According to rev-vdW-DF2, the reaction Si3H8* → SiH3SiH2SiH2* + H* on Si-terminated CoSi2(111) precovered with 2.7 Me-amd per nm² (1.49 nm² cell, Me-amd: N,N'-dimethylacetamidinate) (remark: not checked against measurements; the layer rearranges into a lower form than its reference; the layer has a lower arrangement that the search missed) has a reaction energy at infinite separation of the adsorbed species of -0.84 eV.
At the optB88-vdW//rev-vdW-DF2 level, Al(CH$_3$)$_3$* → Al(CH$_3$)$_2$* + CH$_3$* on F-precovered (9.8 nm⁻²) Al/Ir-terminated IrAl(110) (slab area 1.02 × 10⁻¹⁴ cm² per cell) (remark: this method puts whole depositions too far uphill; the surface itself rearranges; the layer rearranges into a higher form than its reference, and a lower one may exist; an adsorbed state may be short-lived; it may split as it lands; the layer has a lower arrangement that the search missed; the search may have missed a lower arrangement of the layer; may include a further rebuilding of the surface) shows a reaction energy at infinite separation of the adsorbed species of -0.86 eV.
At the RPBE//rev-vdW-DF2 level, the decomposition of surface-bound SiF$_3$ to surface-bound SiF$_2$ and fluorine adatom on Rh(100) (remark: not checked against measurements) shows a reaction energy at infinite separation of the adsorbed species of 0.81 eV.
According to r2SCAN on r2SCAN+rVV10 geometries, the reaction Ge-Se + NH3 → Ge-NH2 + H-Se of one molecule with one Ge-Se bond in amorphous-phase GeSe$_2$ (search over bonds of this kind, lowest result) (remark: the same calculation in r2SCAN+rVV10 missed its lab check on reaction energies; a learned potential made the glass) has an energy of reaction from the separated gas molecule and glass, negative when energetically favored of 0.22 eV.
According to HSE06-D3(BJ)//r2SCAN+rVV10, the ligand transfer O* + CCl4 → O-CCl3* + Cl*, which hands Cl to a top Sc atom (originally bonded to 5 O) on adsorbate-free Sc$_2$O$_3$(111) (bixbyite) (periodic surface cell, 1.67 nm² in area) (remark: not checked against measurements; the ligand ends on another atom) has a product energy with respect to the separated reactants of -3.51 eV.
At the rev-vdW-DF2//r2SCAN+rVV10 level, the etch step *OH + *OH → *O + H2O(g) (H2O forming from OH and a neighbouring OH; once the site has reacted with 2 HCl) on pristine (110) facet of rutile-phase SnO$_2$ (simulation box with 1.29 nm² in-plane area) (remark: not checked against measurements; other bonds change too; sensitive to the slab's thickness; the initial surface may have a lower form) shows a reaction energy (to the separated products, at the best site found) of 2.14 eV.
According to r2SCAN+rVV10//rev-vdW-DF2, the CH$_2$C* → CHC* + H* step on the (001) face of Al/Cu-terminated η2-CuAl, indexed with b < c < a (remark: not checked against measurements) has a reaction energy at infinite separation of the adsorbed species of 0.46 eV.
At the rev-vdW-DF2 level, the reaction chd* → cyclo[CH2CHCHCHCHCH]* + H* on Pt(111) (chd: 1,3-cyclohexadiene) (remark: not checked against measurements) shows a reaction energy at infinite separation of the adsorbed species of -0.36 eV.
According to rev-vdW-DF2//r2SCAN+rVV10, the etch step (*O)2SiCl2 + HCl(g) + H2O(g) → (*O)SiCl3 + *OH + H2O(g) (HCl breaking the Si-O back bond, with H2O as the proton's relay) on hydroxylated (0001) surface of α-quartz SiO$_2$ with 9.7 geminal Si-OH groups per nm² (simulation box with 1.44 nm² in-plane area) (remark: not checked against measurements) has a reaction energy from separated reactants to separated products of 0.21 eV, a reaction energy from separated reactants to adsorbed products of -0.02 eV and a desorption energy E$_{des}$ of the volatile product of 0.22 eV.
At the r2SCAN+rVV10 level, the etch step (*N)(*O)2Si(NH2) + HF(g) + HF(g) → (*N)(*O)2SiF + HF(g) + NH3(g) (HF replacing NH2, with a second HF as the proton's relay) on amorphous Si$_2$N$_2$O with NH$_2$, OH and NH surface densities of 1.7, 3.4 and 3.4 nm⁻², respectively (cleavage of the 1.71 Å bond of the Si initially coordinated by O at 1.63 and 1.64 Å and N at 1.71 and 1.72 Å, cell area 1.18 nm²) (remark: not checked against measurements; its edge-sharing tetrahedra may be unusually reactive; one patch of a glass that a learned potential made; one site of one small amorphous model; the surface is metastable, as it has a lower form) shows a reaction energy from separated reactants to separated products of -0.92 eV, a reaction energy from separated reactants to adsorbed products of -2.08 eV and an energy cost of releasing both volatile products from the surface into the gas phase of 1.15 eV.
According to HSE06-D3(BJ)//r2SCAN+rVV10, the etch step (*Ge)(*GeCl)(*Si)SiCl → (*Ge)(*Si)SiCl2 + *Ge (Cl moving from its neighbour; once the site has reacted with 1 Cl2) on bare p(2×2)-reconstructed Si$_{0.5}$Ge$_{0.5}$(100) with buckled dimers (simulation box with 1.22 nm² in-plane area) (remark: not checked against measurements; one random arrangement of the alloy) has a reaction energy of 1.18 eV.
According to RPBE//r2SCAN+rVV10, the etch step (*Ge)GeF3 + F(g) → *Ge• + GeF4(g) (F• breaking the last Ge-Ge back bond; once the site has reacted with 2 F2) on Ge(111), with one F on each top Ge atom (1.25 nm² cell) (remark: not checked against measurements; an adsorbed atom starts beneath the surface) has a reaction energy from the separated reactants to the separated products of -4.09 eV.
At the RPBE//rev-vdW-DF2 level, the bond-breaking step Al(CH$_3$)ClI* → AlClI* + CH$_3$* on the Al/Cu-terminated (101) slab of θ-CuAl$_2$ (remark: this method puts whole depositions too far uphill) shows a reaction energy at infinite separation of the adsorbed species of 0.16 eV.
At the optB88-vdW//rev-vdW-DF2 level, the reaction Ti(NH3)CpCl* → Ti(HCl)(NH2)(Cp)* on N/Ti-terminated TiN(100) (remark: this method puts whole depositions too far uphill) shows a reaction energy at infinite separation of the adsorbed species of 2.99 eV.
According to RPBE//r2SCAN+rVV10, the etch step (*Si)2(*SiCl)SnCl → the surface without it + SnCl2(g) (SnCl2 leaving, with its neighbour's Cl; Sn in place of the reacting Si atom) on Si(100)-(2×1), with one Cl on each dimer atom (1.18 nm² cell) (remark: not checked against measurements; for the first to leave a perfect terrace) has a ΔE$_r$ with products still adsorbed of 3.31 eV.
According to r2SCAN+rVV10//rev-vdW-DF2, the splitting of SiFN(CH$_3$)$_2$* into N(CH$_3$)$_2$* and SiF* on the Mo$_5$Si$_3$(110) surface with silicon as the outermost layer (remark: not checked against measurements) has a reaction energy at infinite separation of the adsorbed species of -0.18 eV.
At the rev-vdW-DF2 level, HCHO* → CH$_2$* + O* on the Si/Ti-terminated C54-TiSi$_2$(131) surface (lattice parameters a < b < c) (remark: not checked against measurements) shows a reaction energy at infinite separation of the adsorbed species of -1.55 eV.
At the r2SCAN+rVV10//rev-vdW-DF2 level, the reaction SiHF2* → SiHF* + F* on Si-terminated HfSi(210) (axes b < c < a) (remark: not checked against measurements) shows a reaction energy at infinite separation of the adsorbed species of -0.19 eV.
According to optB88-vdW//rev-vdW-DF2, the SiBr$_2$Cl$_2$* → SiBrCl$_2$* + Br* step on ZrSi$_2$(021) with Si termination and axes c < a < b (remark: not checked against measurements) has a reaction energy at infinite separation of the adsorbed species of -1.75 eV.
According to r2SCAN+rVV10, the reaction Cl* + H* → HCl(g) (recombinative desorption) at two neighbouring top atoms (Ge-Cl and Sn-H) on otherwise H-terminated Ge(111) (slab model with a 1.25 nm² lateral cell) (remark: not checked against measurements) has a reaction energy to the separated products of 1.97 eV.
At the r2SCAN+rVV10//rev-vdW-DF2 level, the splitting of surface-bound CH$_3$CH$_2$OH into surface-bound CH$_3$CH$_2$O and H on the molybdenum (110) surface already carrying 2.3 ethylcyclopentadienyl ligands per square nanometer (slab area 1.75 × 10⁻¹⁴ cm² per cell) (remark: not checked against measurements) shows a reaction energy at infinite separation of the adsorbed species of -1.93 eV.
According to r2SCAN+rVV10//rev-vdW-DF2, the surface step AlH(N(CH$_3$)$_2$)2* → AlH(N(CH$_3$)$_2$)* + N(CH$_3$)$_2$* on the Al/Ru-terminated RuAl(110) surface (remark: this method puts whole depositions too far uphill; the slab's lower magnetic state isn't used) has a reaction energy at infinite separation of the adsorbed species of 0.38 eV.
According to optB88-vdW//rev-vdW-DF2, H$_2$* → 2 H* on silicon-terminated Mo$_3$Si(110) precovered with 8.9 silicon atoms per square nanometre (slab area 1.35 × 10⁻¹⁴ cm² per cell) (remark: not checked against measurements) has a reaction energy at infinite separation of the adsorbed species of -0.71 eV.
At the RPBE//r2SCAN+rVV10 level, the reaction InMe3 → InMe2* + Me* (dissociative adsorption) on monoclinic-phase WO$_3$(001) with no adsorbates (slab model with a 1.08 nm² lateral cell) (remark: not checked against measurements; charge probably enters the slab's conduction band, so it's sensitive to the k-mesh and method) shows a best-site reaction energy, separated reactants to product (best of the sites found) of -0.25 eV.